Calculated properties

At the GGA-PBEsol level, ZnSiN2 (zinc silicon nitride) [R3m] (-0.8% (0001) biaxial strain) (remark: without LO-TO splitting) shows a maximum zone-center phonon frequency (no LO-TO splitting) of 1009 cm⁻¹. At the r²SCAN level, GeSiN2O [Cm] (-1.5% (001) biaxial strain) (remark: without LO-TO splitting) shows a maximum zone-center phonon frequency (no LO-TO splitting) of 1013 cm⁻¹. According to GGA-PBEsol, cubic strontium fluoride (-1% (110) biaxial strain) (remark: without LO-TO splitting) has a maximum zone-center phonon frequency (no LO-TO splitting) of 295 cm⁻¹. As measured, unstrained SrF2 (fluorite, Fm-3m) has a highest zone-centre phonon of 383 cm⁻¹ (300 K). According to GGA-PBE, W3Mo [R-3m] has a density of electronic states g(E) within roughly 0.2 eV on either side of the Fermi level of 0.492 states/eV per atom and an average Fermi velocity of 7.631 10⁵ m/s. At the GGA-PBE level, tantalum niobium carbide (TaNbC2) [P4/mmm] shows a calculated density of 11.01 g/cm³, an average nearest-neighbor distance ⟨d_NN⟩ of 2.239 Å, a cell parameter a of 3.167 Å, a lattice constant c of 4.478 Å and a mean distance d_avg of the 6 nearest atoms from the C site of 2.239 Å. At the GGA-PBE level, AuAg3In3Ga [Amm2] shows a density of electronic states g(E) within roughly 0.2 eV on either side of the Fermi level of 0.324 states/eV per atom. According to r²SCAN, CdAlS2Cl [P2/m] (4.5 GPa) has an average electron effective mass of 0.32 m₀. At the r²SCAN level, yttrium gallium nitride (Y2GaN3) [P-3m1] (10 GPa) shows a compression modulus of 221 GPa. At the HSE level, a sheet of BiCl3 (-1.6% uniaxial strain in its plane, at right angles to a shortest lattice vector) shows a theoretical E_g of 4.3 eV. According to r²SCAN, alpha-germanium nitride (-1% (0001) biaxial strain) (remark: doubtful) has a directionally averaged hole effective mass (harmonic mean) of 1.413 m₀. At the GGA-PBE level, MgZn2Se3 [P3m1] shows an average electron effective mass of 0.12 m₀. According to GGA-PBEsol, an atomically thin sheet of WO2 (tungsten dioxide) has an electron affinity χ of 5.0 eV. According to r²SCAN, Zr2TiGeO8 [Cm] (-2.4% (010) biaxial strain) (remark: doubtful) has an average electron effective mass of 4.91 m₀. According to PET-OMat-S (machine-learned potential), intermetallic NiPb2 [Pnnm] (remark: without LO-TO splitting) has a maximum zone-center phonon frequency (no LO-TO splitting) of 207 cm⁻¹. According to GGA-PBEsol, rock-salt HfC [Fm-3m] has a mean atomic volume of 12 Å³/atom. According to GGA-PBE, an atomically thin sheet of SnSe (tin selenide) (strained +1.5% along both in-plane axes) has a wavenumber of the lowest-lying optical phonon at the Brillouin zone centre (negative if imaginary) of 47.67 cm⁻¹. According to GGA-PBE, PbCl2 (lead chloride) [P42/mnm] has a one-third of the trace of the high-frequency dielectric tensor of 4.024, a directionally averaged long-wavelength refractive index of 2.006 and a linear birefringence (e-ray index minus o-ray index) of 0.047. In experiments on PbCl2 (Pnma), the electronic permittivity is 4.5 (square of refractive index) and the refractive index is 2.217 (293 K). According to GGA-PBEsol, Ge5SiN8 [I-4] (remark: doubtful) has an enthalpy of formation of -0.3 eV/atom. At the GGA-PBE level, Cd3Sc2O6 [R3m] (remark: doubtful: it includes the strain energy of another functional's geometry) shows an enthalpy of formation of -2.1 eV/atom. At the HSE06@PBE level, an atomically thin sheet of MoS2 (molybdenum disulfide) (+1.6% in-plane uniaxial strain perpendicular to the shortest lattice vector) shows an electron affinity χ of 3.8 eV. At the PBE+U level, magnesium iron oxide (Mg4Fe2O7) [Cmce] shows a cell parameter a of 11.71 Å, a length of lattice vector b of 5.471 Å and a lattice constant c of 8.666 Å. According to PET-OMat-S (machine-learned potential), MgZnSiGeO6 [R3] has a mean atomic volume of 10 Å³/atom. According to DFT-LDA, Mg2ZnHgSTe3 [Pmm2] ((001) plane strained biaxially by +1%, remaining dimensions unchanged) has a theoretical direct gap E_g,dir of 0.636 eV. According to SevenNet-l3i5 (machine-learned potential), Co2Si [Fm-3m] has a G_H of 70.72 GPa, a Young's modulus E in the Hill approximation of 188.7 GPa, a C11 of 285.5 GPa, a C12 of 141.4 GPa and a C44 of 69.86 GPa. In experiments on Co2Si (Pnma), the Young's modulus is 150 GPa.